Computed values

With a mean-field microkinetic model on optB88-vdW//rev-vdW-DF2 (worse than guessing on published processes), we obtain for thermal Rh ALD (CpRh(COD) + N$_2$H$_4$) on Rh(211) (doses: 10 Pa for 2 s then 100 Pa for 10 s, with 5 s purges, cod: 1,5-cyclooctadiene) (remark: this model missed its lab check; every site acts as a step edge in the model; the precursor already loosens a ligand as it lands; the model has no sink for the precursor's carbon, so any that stays limits growth; self-limited growth, with solid C favoured; may be a numerical spike; the cycles swing, perhaps falsely, and their mean is taken) a net Rh deposition per ALD cycle at 300 °C of 0.25 atoms/nm².